DFT results

Zn on As's site in ZnAs2O4 in P21/c (site 4e at 0.01 0.73 0.09) was studied in r²SCAN+rVV10 with HSE06 band edges (remark: further charges may be stable), where its unpaired electrons (charge 0) equals 1 and its unpaired electrons (charge -1) equals 0.00. Gallium incorporated on the yttrium sublattice (Ga_Y) in cubic Y2O3 in Ia-3, cubic (site 8a at 0 0 0) was studied in r²SCAN with HSE06 band edges, where its unpaired electrons (charge +3) equals 1, its unpaired electrons (charge +2) equals 0.00, its unpaired electrons (charge +1) equals 1, its unpaired electrons (charge 0) equals 0.00 and its unpaired electrons (charge -2) equals 0.00. Within r²SCAN with HSE06 band edges, potassium incorporated on the barium sublattice (K_Ba) in Ba4NaSb3O12 in Im-3m, cubic (remark: further charges may be stable) is found to have a unpaired electrons (charge 0) of 1 and a unpaired electrons (charge -1) of 0.00. Within r²SCAN with HSE06 band edges, fluorine incorporated on the oxygen sublattice (F_O) in delafossite CuYO2 in R-3m, rhombohedral (remark: further charges may be stable) is found to have a unpaired electrons (charge +1) of 0.00, a unpaired electrons (charge 0) of 1 and a unpaired electrons (charge -1) of 0.00. A missing oxygen atom (Va_O) in V2Bi4O11 in P-1, triclinic (site 2i at 0.44 0.81 0.14) was studied in r²SCAN with HSE06 band edges (remark: further charges may be stable), where its unpaired electrons (charge +2) equals 0.00 and its unpaired electrons (charge +1) equals 1. Within r²SCAN+rVV10 with HSE06 band edges, a missing sulfur atom (v_S) in In2Ag2Te3S in C2, monoclinic is found to have a unpaired electrons (charge 0) of 0.00 and a unpaired electrons (charge -1) of 1. Within r²SCAN with HSE06 band edges, sulfur incorporated on the nitrogen sublattice (S_N) in anti-ReO3 Cu3N is found to have a unpaired electrons (charge 0) of 1 and a unpaired electrons (charge -1) of 0.00. Chlorine incorporated on the oxygen sublattice (Cl_O) in WOF4 in I4, tetragonal was studied in r²SCAN+rVV10 with HSE06 band edges (remark: further charges may be stable), where its unpaired electrons (charge +1) equals 0.00 and its unpaired electrons (charge 0) equals 1. Ag on Ca's site in CaAg2O4 in I41/a was studied in r²SCAN with HSE06 band edges, where its unpaired electrons (charge 0) equals 1 and its unpaired electrons (charge -1) equals 0.00. Within r²SCAN with HSE06 band edges, arsenic incorporated on the selenium sublattice (As_Se) in wurtzite ZnSe in P6_3mc, hexagonal (remark: further charges may be stable) is found to have a unpaired electrons (charge 0) of 1 and a unpaired electrons (charge -1) of 0.00. Ge vacancy in BaCu6Ge2S8 in Pbcm (site 4c at 0.01 0.25 0) was studied in r²SCAN with HSE06 band edges, where its unpaired electrons (charge -1) equals 1 and its unpaired electrons (charge -2) equals 0.00. A missing barium atom (v_Ba) in Ba3As2O8 in R-3m, rhombohedral (site 6c at 0 0 0.21) was studied in r²SCAN with HSE06 band edges, where its unpaired electrons (charge +1) equals 1, its unpaired electrons (charge 0) equals 0.00, its unpaired electrons (charge -1) equals 1 and its unpaired electrons (charge -2) equals 0.00. Phosphorus incorporated on the sulfur sublattice (P_S) in chalcopyrite AlAgS2 was studied in r²SCAN with HSE06 band edges, where its unpaired electrons (charge +1) equals 0.00, its unpaired electrons (charge 0) equals 1 and its unpaired electrons (charge -1) equals 0.00. Within r²SCAN with HSE06 band edges, Mg vacancy in α-Mg2V2O7 in P21/c (site 4e at 0.31 0.11 0.18) is found to have a unpaired electrons (charge +3) of 1, a unpaired electrons (charge +2) of 0.00, a unpaired electrons (charge +1) of 1, a unpaired electrons (charge 0) of 0.00 and a unpaired electrons (charge -2) of 0.00. Within r²SCAN with HSE06 band edges, a native fluorine interstitial (F_i) in CsSbF6 in R-3, rhombohedral is found to have a unpaired electrons (charge +1) of 0.00, a unpaired electrons (charge 0) of 1 and a unpaired electrons (charge -1) of 0.00. Niobium incorporated on the thorium sublattice (Nb_Th) in ThNBr in P4/nmm, tetragonal was studied in r²SCAN+rVV10 with HSE06 band edges, where its unpaired electrons (charge +1) equals 0.00 and its unpaired electrons (charge 0) equals 1. Within r²SCAN with HSE06 band edges, niobium incorporated on the tungsten sublattice (Nb_W) in double perovskite WCaSr2O6 in P2_1/c, monoclinic is found to have a unpaired electrons (charge +1) of 0.00, a unpaired electrons (charge 0) of 1 and a unpaired electrons (charge -1) of 0.00. Within r²SCAN with HSE06 band edges, interstitial H in Y2Mo3O12 in Pba2 is found to have a unpaired electrons (charge +1) of 0.00, a unpaired electrons (charge 0) of 1 and a unpaired electrons (charge -1) of 0.00. A missing scandium atom (v_Sc) in InScS3 in Cmc2_1, orthorhombic was studied in r²SCAN+rVV10 with HSE06 band edges (remark: further charges may be stable), where its unpaired electrons (charge +3) equals 0.00, its unpaired electrons (charge +1) equals 0.00, its unpaired electrons (charge -1) equals 0.00, its unpaired electrons (charge -2) equals 1 and its unpaired electrons (charge -3) equals 0.00. Zn vacancy in defect chalcopyrite ZnGa2Se4 in I-4 was studied in r²SCAN with HSE06 band edges, where its unpaired electrons (charge -1) equals 1 and its unpaired electrons (charge -2) equals 0.00. Within r²SCAN with HSE06 band edges, manganese incorporated on the lithium sublattice (Mn_Li) in NbTaLi2O6 in R3, rhombohedral (site 3a at 0 0 0) (remark: further charges may be stable) is found to have a unpaired electrons (charge +4) of 2, a unpaired electrons (charge +3) of 3, a unpaired electrons (charge +2) of 4 and a unpaired electrons (charge +1) of 5. Within r²SCAN with HSE06 band edges, gallium incorporated on the titanium sublattice (Ga_Ti) in TiO2(B) (site 4i at 0.19 0 0.78) (remark: further charges may be stable) is found to have a unpaired electrons (charge 0) of 1 and a unpaired electrons (charge -1) of 0.00. Antisite selenium on the gallium sublattice (Se_Ga) in monoclinic Ga2Se3 (site 4a at 0.03 0.25 0.5) was studied in r²SCAN with HSE06 band edges, where its unpaired electrons (charge +3) equals 0.00, its unpaired electrons (charge +1) equals 0.00, its unpaired electrons (charge 0) equals 1, its unpaired electrons (charge -1) equals 0.00, its unpaired electrons (charge -2) equals 1 and its unpaired electrons (charge -3) equals 0.00. Within r²SCAN with HSE06 band edges, a missing magnesium atom (v_Mg) in HgMgSi2P4 in I-4, tetragonal (remark: further charges may be stable) is found to have a unpaired electrons (charge +4) of 0.00, a unpaired electrons (charge +3) of 1, a unpaired electrons (charge -1) of 1 and a unpaired electrons (charge -2) of 0.00. Within r²SCAN with HSE06 band edges, niobium incorporated on the titanium sublattice (Nb_Ti) in Ti2Sr5N6 in C2/c, monoclinic (remark: further charges may be stable) is found to have a unpaired electrons (charge +1) of 0.00 and a unpaired electrons (charge 0) of 1. Within r²SCAN with HSE06 band edges, antisite sulfur on the zinc sublattice (S_Zn) in Zn2MgS3 in Imm2, orthorhombic is found to have a unpaired electrons (charge +2) of 0.00, a unpaired electrons (charge +1) of 1, a unpaired electrons (charge 0) of 0.00, a unpaired electrons (charge -1) of 1 and a unpaired electrons (charge -2) of 0.00. Within r²SCAN with HSE06 band edges, a missing gallium atom (v_Ga) in luzonite Ga0.75Al0.25As in P-43m, cubic (remark: further charges may be stable) is found to have a unpaired electrons (charge +3) of 0.00, a unpaired electrons (charge +1) of 0.00, a unpaired electrons (charge -1) of 2, a unpaired electrons (charge -2) of 1 and a unpaired electrons (charge -3) of 0.00. Within r²SCAN with HSE06 band edges, cobalt incorporated on the zinc sublattice (Co_Zn) in Zn2Li3SbO6 in C2/m, monoclinic is found to have a unpaired electrons (charge +2) of 1, a unpaired electrons (charge +1) of 0.00, a unpaired electrons (charge 0) of 3 and a unpaired electrons (charge -1) of 2. Within r²SCAN with HSE06 band edges, a native sulfur interstitial (S_i) in Be2ZnS3 in Fdd2, orthorhombic is found to have a unpaired electrons (charge +2) of 0.00, a unpaired electrons (charge +1) of 1, a unpaired electrons (charge 0) of 0.00 and a unpaired electrons (charge -2) of 0.00. Within r²SCAN+rVV10 with HSE06 band edges, antisite thallium on the selenium sublattice (Tl_Se) in DyTlSe2 in R-3m, rhombohedral (remark: further charges may be stable) is found to have a unpaired electrons (charge -3) of 0.00. Tellurium incorporated on the iodine sublattice (Te_I) in BiSr4I5 in C2/m, monoclinic (site 4i at 0.33 0 0.15) was studied in r²SCAN+rVV10 with HSE06 band edges (remark: further charges may be stable), where its unpaired electrons (charge 0) equals 1 and its unpaired electrons (charge -1) equals 0.00. Within r²SCAN with HSE06 band edges, Se vacancy in Ag2Ga2Se3S in C2 (site 4c at 0.24 0.24 0.27) is found to have a unpaired electrons (charge +2) of 0.00, a unpaired electrons (charge 0) of 0.00 and a unpaired electrons (charge -1) of 1.